Calculated properties

HSE run on ScInS3 [P21/m], with the lattice vectors of ScInSe3 finished: theoretical band gap = 2.69 eV
r²SCAN run on Ta2BeCo3 [R-3m], on the lattice of Ta2BeNb3 finished: lowest optical phonon at the zone centre (negative if imaginary) = 53.06 cm⁻¹